Simulation summary

Formula  Symmetry  System  Theory  Formation energy in the +1 charge state with the Fermi level at the valence band maximum [eV]  Formation energy in the 0 charge state with the Fermi level at the valence band maximum [eV]  Formation energy in the -1 charge state with the Fermi level at the valence band maximum [eV]
Ag₂In₂S₃Se  C2, no. 5  substitutional N on the Se site, growth conditions giving the lowest defect formation energy  r²SCAN+rVV10 with HSE06 band edges  4.43  3.63  4.25